Computed values

With r²SCAN, we obtain for interstitial Mg in Ti5Si3 (space group P63/mcm) (remark: not checked against measurements) a Mg defect formation energy (reference: elemental bulk Mg) of 2.86 eV. Calculations on Bi_5 on single-layer MoTe2 (adsorbed without reacting with the surface) with GGA-PBEsol (remark: the same calculation in r2SCAN+rVV10 missed its lab check) yield a relative energy of the upright or heaped isomer with respect to the flat-lying isomer of -1.06 eV. Calculations on the fcc Cu Σ13 (431)[-111] symmetric tilt grain boundary containing P (Γ = 1/0.98 atoms/nm²) with GGA-PBEsol (remark: only its sign in r2SCAN was checked against measurements) yield a change in Griffith work of interfacial separation per solute atom (Rice-Wang, negative if embrittling), solute kept at the site where cleavage finds it of -0.56 eV. With PBEsol ΔSCF on r2SCAN+rVV10 geometries, we obtain for a surface In atom (bonded to 5 O, and to N of the adsorbate; 1.0 Å below the adsorbate-free surface's top heavy atom; one of 2 alike) beside intact adsorbed SiMe2(NMe2)2 on bixbyite In2O3 exposing an adsorbate-free (111) plane (surface coverage 0.56 nm⁻²) (remark: its lab check passed, but had no case like this; its calibration, in a metal, may not carry over) an EB(In 3d5/2) (adsorbate-free surface E_vac = 0, calibrated to one experimental line) of 449.39 eV. With HSE, we obtain for interstitial O near the interface of SiO2 on Si3N4 (3.0 Å into the amorphous SiO2 from interface 1, bonded to 2 Si at charge 0, bonded to 2 Si at charge -2) (remark: one site in one model; a metastable level; the defect moves or rebonds away from this site; its depth differs with its charge; this method missed its lab check; includes rebonding) an offset ΔQ of the potential energy minima in the configuration coordinate diagram, 0/-1 of 18.0 amu^½ Å. Calculations on a Zn atom (bonded to 4 O; to 5 O without the defect; 3.54 Å from the defect) at an O vacancy holding one H (charge +1; as H on metal; the missing O was bonded to 1 In and 3 Zn; nearest metals Zn at 1.9 Å, Zn at 2.0 Å, In at 2.3 Å, Zn at 2.6 Å and Zn at 3.4 Å) in amorphous In-Zn oxide (In:Zn = 1:2) with HSE06 on r2SCAN geometries (remark: such values missed their lab check; a learned potential made the glass) yield a ⁶⁷Zn quadrupolar coupling constant C_Q of -24.4 MHz. With r²SCAN, we obtain for the Sn-H pair (Sn_In–H_i) in CuAu-I ordered In0.5Ga0.5As (space group P-4m2) (In and Ga in alternate (001) planes (the real alloy is mostly random), charge 0, Cs symmetry, local vibrational mode: the 2nd highest of 3, a bend or wag of H across its bond to Sn) a harmonic wavenumber of 748 1/cm, a harmonic wavenumber for a supercell of 64 lattice sites with single-k-point sampling of 756 1/cm and a harmonic LVM frequency ω after D-for-H substitution at the defect of 532 1/cm. Calculations on HfO2 + 6.25 at.% Er (cation basis), orthorhombic Pbca, antipolar, with 1.56% of O sites empty to balance the dopant charge (polar-phase (001) in-plane lattice, ε∥ = 0%, this phase in its lowest-energy epitaxial orientation, single quasirandom Hf30Er2O63 supercell) with r2SCAN+rVV10 yield an ECN(Er) of 6.9, a mean bond length at Er sites of 2.277 angstrom, an ECN(Hf) of 6.7, a mean bond length at Hf sites of 2.129 angstrom, an ECN(O) of 3.4 and a mean bond length at O sites of 2.134 angstrom. With r2SCAN+rVV10, we obtain for 1T-SnS2 monolayer, free-standing, with adjacent upper-face and lower-face S vacancies at minimum separation and one Cd atom (at the site where it adsorbs) a Bader charge of Cd of 0.55 e, a Hirshfeld moment on Cd of 0.00 Bohr magnetons, a total magnetic moment of 0.0 Bohr magnetons, a minimum Cd–S distance of 2.63 angstrom and a minimum Cd–Sn distance of 2.90 angstrom. Calculations on Ir(111), with a quarter layer of O in fcc hollows (2×2), after adsorbing 11.8 F per nm² (1.02 nm² cell) with RPBE//r2SCAN+rVV10 (remark: a rebuilt layer, which a real surface needn't reach; r2SCAN+rVV10 missed its lab check on level shifts; r2SCAN+rVV10's magnetism here may be an artefact) yield an E_vac − EF of 8.14 eV and a change in work function from the unmodified surface of 2.71 eV. With RPBE//r2SCAN+rVV10, we obtain for the reaction Al* + 3 F* + SiH4(g) → Al vacancy + AlHF2(g) + SiH3F(g) at a top Al atom (originally bonded to 6 F) on sixfold-coordinated site on the α-AlF3 (01-12) surface (cell area 1.92 nm²) (remark: r2SCAN+rVV10 missed its lab check on which materials etch) a net reaction energy per atom removed of 3.77 eV. Calculations on the N-Zn pair (N_O–Zn_Ga) in beta-Ga2O3 (space group C2/m) (most favourable atomic arrangement for each defect charge) with DD-r2SCAN (remark: the pair may not be bound; the supercell may bias an open shell's anisotropy; not checked against measurements) yield a gradient of formation energy against tensile biaxial strain, (001) plane, charge -1, p-type limit (EF at VBM) of -145 meV/% and a formation energy strain slope, uniaxial tension ∥ [100], q = -1, EF − E_VBM = 0 of -30 meV/%.